At the DFT-HSE06 level, zircon-type ScAsO4 (space group I41/amd) shows a calculated smallest direct gap of 6.03 eV.